First-principles data

Q: What does RPBE//rev-vdW-DF2 give for the surface reaction RuO3(OH)_ads → RuO3_ads + OH_ads over Ru(10-15)?
A: The activation barrier from the adsorbed reactant is 0.23 eV.

Q: What does rev-vdW-DF2 give for N2H4(ads) → 2 NH2(ads) on Mo(110) with 6.2 preadsorbed Br atoms per nm² (slab area 1.12 × 10⁻¹⁴ cm² per cell) (remark: this method missed its lab check on clean surfaces' barriers)?
A: The activation barrier from the adsorbed reactant is 0.53 eV, the reverse activation barrier from the separately adsorbed products is 3.11 eV and the energy of the transition state less that on the clean surface, both relative to the gas is 0.48 eV.